First-principles data

[r2SCAN meta-GGA] La3NiSr (Pm-3m): reflectance (450 nm) = 56 %, reflectance (550 nm) = 52 %, reflectance (633 nm) = 57 %, reflectance (650 nm) = 57 %